Simulation summary

Within HSE06-D3(BJ)//r2SCAN+rVV10, MoO2Cl2 adsorbed on amorphous HfO2 with 6.7 F per nm² (1.19 nm² cell) (remark: not checked against measurements; includes a rearrangement of the surface; one patch of a glass that a learned potential made; the slab has a lower form) is found to have a molecular adsorption energy (negative if bound) of -1.76 eV. The reaction Hf(MeCp)2Me2 → C14H19Hf* + H* (by C-H scission; Hf(MeCp)2Me2 = dimethylbis(methylcyclopentadienyl)hafnium) at a full inhibitor layer of bis(dimethylamino)dimethylsilane (bound by SiMe2(NMe2)2 → SiC4H12N* + C2H6N*; 1.3 per nm²), less one molecule per cell, on clean W(110) (1.48 nm² cell, gas at 10 Pa) was studied in transition-state theory on optB88-vdW//r2SCAN+rVV10 (remark: not checked against measurements; a higher saddle may lie on the way; with estimated vibrations), where its log10 of the net rate per site in s⁻¹, ignoring competing reactions (150 °C) equals 4.1, its log10 of the net rate per site in s⁻¹, ignoring competing reactions (250 °C) equals 4.1 and its log10 of the net rate per site in s⁻¹, ignoring competing reactions (350 °C) equals 4.0. The reaction [C4H7O2]* + Ru(tmm)(CO)3 → [C4H7O2]Ru(tmm)(CO)2* + CO (Ru(tmm)(CO)3 = tricarbonyl(trimethylenemethane)ruthenium) at a full inhibitor layer of butanoic acid (bound by nPrCOOH → C4H7O2* + ½ H2; 5.6 per nm²) on TiN (100), bare (1.78 nm² cell) was studied in optB88-vdW//r2SCAN+rVV10 (remark: not checked against measurements; from a constrained structure, not a true saddle), where its transition-state energy (relative to the separated reactants) equals 6.92 eV. Within transition-state theory on rev-vdW-DF2//r2SCAN+rVV10, H2 adsorbed on methylated amorphous SiO2 (a model of SiOCH), with 2.8 Si-CH3 and 1.4 OH per nm², carrying the product of O-H* + CoCp(CO)2 → O-Co(CO)2* + CpH (1.45 nm² cell, gas at 10 Pa) (remark: not checked against measurements; a structure isn't fully relaxed; one patch of a glass that a learned potential made; the slab may have a lower form) is found to have a log10 of the equilibrium fractional coverage by the intact molecule, ignoring reactions (250 °C) of -9.4. Within transition-state theory on r2SCAN+rVV10, the reaction Ru(acac)3 → C15H20O6Ru* + H* (by C-H scission; Ru(acac)3 = tris(acetylacetonato)ruthenium) at a full inhibitor layer of bis(dimethylamino)dimethylsilane (bound by SiMe2(NMe2)2 → SiC6H17N2* + ½ H2; 1.9 per nm²) on clean Ru(0001) (1.57 nm² cell, gas at 10 Pa) (remark: not checked against measurements; assumes that the H is carried off; with estimated vibrations) is found to have a log10 of the net rate per site in s⁻¹, ignoring competing reactions (150 °C) of -1.3, a log10 of the net rate per site in s⁻¹, ignoring competing reactions (250 °C) of -2.3 and a log10 of the net rate per site in s⁻¹, ignoring competing reactions (350 °C) of -3.0. Co(CO)3(NO) adsorbed on a full inhibitor layer of aniline (bound by aniline → C6H6N* + ½ H2; 5.4 per nm²), less one molecule per cell, on clean Cu(111) (1.48 nm² cell, gas at 10 Pa) was studied in transition-state theory on r2SCAN+rVV10 (remark: not checked against measurements; with estimated vibrations), where its log10 of the equilibrium fractional coverage by the intact molecule, ignoring reactions (250 °C) equals -11.1. The reaction MoO2Cl2 → MoO2Cl* + Cl* at a full inhibitor layer of butanethiol (bound by BuSH + OH* → C4H9S* + H2O; 5.7 per nm²), less one molecule per cell, on wurtzite CoO(0001) with 5.7 bridging OH per nm² (a model of cobalt's native oxide) (1.40 nm² cell, gas at 10 Pa) was studied in transition-state theory on optB88-vdW//r2SCAN+rVV10 (remark: not checked against measurements; a product has no bond to the surface, and might desorb; a surface atom is drawn up, over an unknown barrier; from a constrained structure, not a true saddle; the product can fall back, so it assumes a further step that takes 1 s; the top may be a constrained point on the way into the layer; this method nearly closes the oxide's gap; with estimated vibrations), where its log10 of the net rate per site in s⁻¹, ignoring competing reactions (250 °C) equals -2.4, its log10 of the net rate per site in s⁻¹, ignoring competing reactions (400 °C) equals -4.7 and its log10 of the net rate per site in s⁻¹, ignoring competing reactions (550 °C) equals -6.2.